PBEsol on HSE06 geometries run on quartz-type GeO2, nitrogen-for-oxygen substitution (N_O), charge 0, spin 1/2, about C1 symmetry, nucleus: Ge with 3 O at 1.74 to 1.75 Å and 1 N at 1.82 Å, 1.82 Å from the atom with the most spin, mean of 2 alike finished: ⁷³Ge quadrupolar coupling constant = 17.0 MHz, Voronoi atomic spin population ρ = 0.002 electrons
r²SCAN on HSE06 geometries run on low quartz (SiO2), defect pair of a germanium-for-silicon substitution and an oxygen self-interstitial (Ge_Si–O_i), charge -1, spin 1/2, about C1 symmetry, nucleus: Ge with 5 O at 1.76 to 1.91 Å, part of the defect, 1.91 Å from the atom with the most spin finished: ⁷³Ge quadrupolar coupling constant = -17.1 MHz, Voronoi atomic spin population ρ = -0.016 electrons
r²SCAN on HSE06 geometries run on corundum (Al2O3), defect pair of a germanium-for-aluminum substitution and an interstitial hydrogen atom (Ge_Al–H_i), charge +1, spin 1/2, about C1 symmetry, nucleus: Ge with 5 O at 1.82 to 2.14 Å, part of the defect and with the most spin (remark: this charge is never the stable one) finished: ⁷³Ge quadrupolar coupling constant = 28.7 MHz, Voronoi atomic spin population ρ = 0.416 electrons